Simulation summary

Q: What does DFT-PBEsol give for a neutral Sc vacancy (site 2 of 2) in Sc3In3Ga2N8 (P2/m) (32-atom cell) (remark: doubtful: the moment doesn't fit the electron count, so bands are partly filled on this k-mesh)?
A: The total spin moment ms of the cell is 0.603 Bohr magnetons and the maximum atom-resolved spin moment is 0.058 Bohr magnetons.

Task: estimate the r2SCAN+rVV10 result for Cu_Sn in lanthanum tin oxide La2Sn2O7 (Fd-3m, cubic) (1 in 8).
Answer: total spin moment ms of the cell 1 Bohr magnetons and maximum atom-resolved spin moment 0.482 Bohr magnetons

Task: estimate the DFT-PBEsol result for a neutral H vacancy in BaHSI (P63mc) (32-atom cell).
Answer: total spin moment ms of the cell 1 Bohr magnetons

Task: estimate the OFR2 result for Ti_Y in yttrium molybdenum oxide Y3MoO6 (R-3, rhombohedral) (8.33% Ti) (remark: doubtful).
Answer: total spin moment ms of the cell 11 Bohr magnetons and maximum atom-resolved spin moment 2.383 Bohr magnetons

Q: What does TASK give for C_N in Y3NO3 (R-3m, rhombohedral) (1 in 4)?
A: The total spin moment ms of the cell is 1 Bohr magnetons and the maximum atom-resolved spin moment is 0.383 Bohr magnetons.

Q: What does r2SCAN+rVV10 give for neutral V_Fr (8-fold site) in Fr2AsP2 (Fmmm, orthorhombic) (30-atom cell)?
A: The total spin moment ms of the cell is 0.976 Bohr magnetons and the maximum atom-resolved spin moment is 0.054 Bohr magnetons.

Task: estimate the DFT (r2SCAN) result for S_F (site 1 of 2) in Li5HF4 (R-3m, rhombohedral) (1 in 16).
Answer: total spin moment ms of the cell 1 Bohr magnetons and maximum atom-resolved spin moment 0.461 Bohr magnetons

Q: What does r2SCAN+rVV10 give for Co_Ag (site 1 of 2) in Ag2HgGeTe4 (I-4, tetragonal) (1 in 8) (remark: doubtful: the moment doesn't fit the electron count, so bands are partly filled on this k-mesh)?
A: The total spin moment ms of the cell is 2.359 Bohr magnetons and the maximum atom-resolved spin moment is 2.094 Bohr magnetons.